HSE06 gives AlGaB2AsP3 (space group Pm) a mean nearest-neighbour distance of P of 2.005 Å and a mean nearest-neighbour distance of As of 2.179 Å.
r²SCAN gives GaIn2BSb3P (space group Pmm2) a mean nearest-neighbour distance of P of 2.441 Å.